Computed values

At the r2SCAN level, interstitial H in amorphous In-Ga-Zn oxide (In:Ga:Zn = 1:3:6) (154-atom sample no. 3, Fermi level at the conduction band minimum, against ½H2) (remark: a learned potential made the glass; not checked against measurements; the trap may ionise in a larger cell; includes a lasting rearrangement of the glass) shows a defect formation energy at the lowest-energy site (q = -1, OH beside two trapped electrons) of 0.68 eV.
At the HSE06 (relaxed in HSE06) level, hydrogen interstitial (H_i) in amorphous Sn-Zn oxide with Sn:Zn = 1:1 (sample #1 (155 atoms), Fermi level at the CBM, relative to ½H2) (remark: a learned potential made the glass; not checked against measurements) shows a defect formation energy at the lowest-energy site, q = +1 of -1.30 eV and a lowest formation energy over sites at charge -1, considering only hydride configurations at -1 of 0.82 eV.
According to r2SCAN, interstitial H in amorphous In-Mg oxide (In:Mg = 5:1) (145-atom sample no. 1, Fermi level at the conduction band minimum, against ½H2) (remark: a learned potential made the glass; not checked against measurements; the trap may ionise in a larger cell) has a defect formation energy at the lowest-energy site (q = -1, OH beside two trapped electrons) of 0.61 eV.
At the DD-PBE0 level, H_i in a-In-Sn-Zn-O (In:Sn:Zn = 1:1:1) (sample #5 (150 atoms), Fermi level at the CBM, relative to ½H2) (remark: a learned potential made the glass; not checked against measurements) shows a defect formation energy at the lowest-energy site, q = +1 of -1.18 eV and a lowest formation energy over sites at charge -1, considering only hydride configurations at -1 of 0.25 eV.